Task: estimate the transition-state theory on rev-vdW-DF2//r2SCAN+rVV10 (no better than guessing on published processes) result for the initial uptake of tricarbonyl(2,3-dimethylbutadiene)ruthenium after the inhibitor 3-hexyne (100 Pa; a full layer wherever it stays) on pristine Cu(111) against a methylated amorphous SiO2 model of SiOCH bearing 2.8 Si-CH3 and 1.4 OH groups per nm² (p_precursor = 10 Pa) (remark: this method missed its lab check on sticking probabilities; first steps on ideal surfaces, not a film's selectivity; one patch of a glass that a learned potential made; the limits are for a further step that takes 1 s or no time; the slab may have a lower form; this approach missed its lab check on selectivity; uptake on Cu(111) may be too low; uptake on SiOCH may be too low).
Answer: lower limit of log10 of the uptake rate on Cu(111) over that on SiOCH (250 °C) -13.0 and upper limit of log10 of the uptake rate on Cu(111) over that on SiOCH (250 °C) -6.9